Computed values

SevenNet-l3i5 (machine-learned potential) predicts that trigonal Mn3AuZn2 (P-3m1) has a ΔEf of 0.02 eV atom⁻¹.
DFT (r2SCAN) gives orthorhombic WMoO6 (Cmmm) a ΔEf of -2.11 eV atom⁻¹.
DFT-PBE gives monoclinic SnPtS2Se2 (C2/m) (remark: doubtful: it includes the strain energy of another functional's geometry) a ΔEf of -0.36 eV atom⁻¹.
DFT-PBE gives trigonal ScYAl2O6 (P-3m1) a ΔEf of -3.24 eV atom⁻¹.
vdW-DF-cx gives InAlO3 (R-3c) a ΔEf of -2.52 eV atom⁻¹.
AM05 predicts that tetragonal Ca3Hg2 (P4/mbm) has a ΔEf of -0.61 eV atom⁻¹. In the lab, it shows a formation enthalpy of -239 kJ/mol, or -0.496 eV/atom (298 K, Knudsen effusion mass spectrometry).
DFT-PBEsol predicts that monoclinic VSeO4 (P2_1/c) (ferromagnetic configuration) has a ΔEf of -1.58 eV atom⁻¹.
DFT-PBE predicts that α-cristobalite-like carbon dioxide has a ΔEf of -0.80 eV atom⁻¹.
DFT (LDA) gives trigonal TiSnS3Se (P3m1) (remark: doubtful: it includes the strain energy of another functional's geometry) a ΔEf of -0.88 eV atom⁻¹.
SCAN gives orthorhombic CsAsBr4 (Cmmm) (remark: doubtful: it includes the strain energy of another functional's geometry) a ΔEf of -1.04 eV atom⁻¹.
PET-OMAD-S (machine-learned potential) gives B2 TiZn (Pm-3m) a ΔEf of -0.22 eV atom⁻¹.
PET-OMAD-S (machine-learned potential) predicts that monoclinic BiSb3SeTe5 (Cm) (remark: doubtful: it includes the strain energy of another functional's geometry) has a ΔEf of -0.12 eV atom⁻¹.